First-principles data

N_O point defect close to the interface of amorphous SiO2 on amorphous InGaZnO4, layer: amorphous SiO2, distance from interface 1: 5.5 Å, bonded atoms: 2 Si / HSE06 (remark: one site in one model; a metastable level; not converged with the cell's size; this method missed its lab check) / (+2/+1) charge transition level above the VBM of amorphous InGaZnO4: 1.59 eV / thermodynamic transition level (+2/+1), energy below the conduction band minimum of amorphous InGaZnO4: 1.03 eV / (+2/+1) charge transition level above the VBM of amorphous SiO2: 2.34 eV / thermodynamic transition level (+2/+1), energy below the conduction band minimum of amorphous SiO2: 5.13 eV
interstitial nitrogen near the interface between amorphous Al2O3 and the underlying amorphous InGaZnO4, 1.1 Å into the amorphous InGaZnO4 from interface 1, bonded to 1 Ga + 2 O at charge +3, bonded to 1 Al + 1 Ga + 1 O + 1 Zn at charge -1 / HISS (remark: one site in one model; the glass itself may hold the carrier; the same calculation in HSE06 missed its lab check) / (+1/0) charge transition level above the VBM of amorphous InGaZnO4: 2.71 eV / (0/-1) charge transition level above the VBM of amorphous InGaZnO4: 3.06 eV
interstitial O near the interface of amorphous HfO2 on amorphous InGaZnO4, 3.8 Å into the amorphous HfO2 from interface 1, bonded to 3 Hf at charge +2, bonded to 1 Ga + 2 Hf + 1 In at charge -2 / TASK (remark: one site in one model; the defect moves or rebonds away from this site; not converged with the cell's size; the same calculation in HSE06 missed its lab check) / (+2/0) charge transition level above the VBM of amorphous InGaZnO4: 0.46 eV